Calculated properties

At the transition-state theory on r2SCAN+rVV10 level, the etch step (*O)3Si(CH3) + H2O(g) → (*O)3Si(OH) + CH4(g) (H2O replacing CH3) on a-SiO2 with a surface Si-CH3 concentration of 4.1 × 10¹⁴ cm⁻² (Si center with bond distances of 1.61, 1.64 and 1.66 Å to O and 1.84 Å to C before reaction, 1.84 Å bond cleaved, 1.45 nm² simulation cell) (remark: this method missed its lab check on barriers; may include the release of crowding strain; one patch of a glass that a learned potential made; one site of one small amorphous model) shows a log10 of the rate of crossing the barrier in s⁻¹ (from the gas at 1 Torr, per free site, 25 °C) of -26.9, a log10 of the rate of crossing the barrier in s⁻¹ (from the gas at 1 Torr, per free site, 250 °C) of -14.5, a log10 of the rate of crossing the barrier in s⁻¹ (from the gas at 1 Torr, per free site, 600 °C) of -7.8, a log10 of the rate constant of crossing the barrier in s⁻¹ (from the adsorbed state, 25 °C) of -23.4, a log10 of the rate constant of crossing the barrier in s⁻¹ (from the adsorbed state, 250 °C) of -8.6 and a log10 of the rate constant of crossing the barrier in s⁻¹ (from the adsorbed state, 600 °C) of -0.8.
According to LAK on r2SCAN geometries, nitrogen-doped 4H-SiC (P6_3mc) containing 1.0×10²¹ cm⁻³ of substitutional N_Si (2.08% of that sublattice) (charge-neutral periodic doping, hexagonal site bonded to 4 carbon atoms, cell fixed to the undoped r2SCAN lattice, dopant site symmetry 3m, no spin-orbit interaction) (remark: not checked against measurements; another form is close in energy, and other methods may prefer it; one dopant per cell can't show mixed charge states) has a number of free carriers per dopant in the host's bands of 0.00.
At the harmonic transition-state theory on r2SCAN+rVV10//rev-vdW-DF2 level, the elementary step CHCCHCCHCHO* + O* → CHCCHCCHCO* + OH* on Ru(0001) (remark: the same calculation in rev-vdW-DF2 missed its lab check on barriers) shows a log10 of the forward rate constant in s⁻¹ (200 °C, per site at unit coverages) of -4.1, a log10 of the forward rate constant in s⁻¹ (300 °C, per site at unit coverages) of -1.0, a log10 of the forward rate constant in s⁻¹ (400 °C, per site at unit coverages) of 1.1 and a log10 of the backward rate constant in s⁻¹ (300 °C, per site at unit coverages) of 1.6.
At the rev-vdW-DF2 level, AlF adsorbed on Al-terminated γ-TiAl(110) (1.37 nm² surface supercell) (remark: not checked against measurements; at best metastable in rev-vdW-DF2) shows a mean adsorption energy per adsorbate (negative if bound) (11.7 per nm²) of -1.89 eV.
According to r2SCAN ΔSCF on r2SCAN+rVV10 geometries, a Si atom (in C6H15O3Si; bonded to 3 O, and to O of the surface) of the adsorbed product of the step O-H* + Si(OEt)4 → O-Si(OEt)3* + EtOH on amorphous InGaZnO4 with 6.9 OH per nm² (coverage 0.86 per nm²) (remark: its lab check passed, but had no case like this; one small patch, and a learned potential made the glass; the surface is metastable, as it has a lower form; the product may have lower forms) has a core-level Si 2p3/2 binding energy (from the vacuum level of the adsorbate-free surface, calibrated to one measured line) of 106.84 eV.
At the r2SCAN+rVV10 level, W_B in h-BN (remark: the spin is unsure) shows a local moment on the W atom (charge +1, in its PAW sphere) of 1.53 μB, a local moment on the W atom (charge 0, in its PAW sphere) of 0.76 μB and a local moment on the W atom (charge -2, in its PAW sphere) of 0.59 μB.
According to LAK ΔSCF on r2SCAN geometries, an O atom (neighbours In at 2.12 Å (which has 6 O), In at 2.13 Å (6 O), In at 2.15 Å (6 O), In at 2.57 Å (5 O)) in amorphous In-Zn oxide (In:Zn = 1:1) (defect-free, quenched sample 2) (remark: not checked against measurements; a learned potential made the glass) has a core-level O 1s binding-energy shift (relative to its element's mean in the defect-free film) of -0.39 eV.
According to RPBE//r2SCAN+rVV10, the reaction AlCl3(NH3)* + NH3(g) → AlCl3(NH3)2* at a top Al atom (originally bonded to 3 O) on clean amorphous Al2O3 surface (surface unit cell of 1.11 nm²) (remark: not checked against measurements; a state may be metastable; one patch of a glass that a learned potential made) has a reaction energy of the ligand's uptake of -0.44 eV.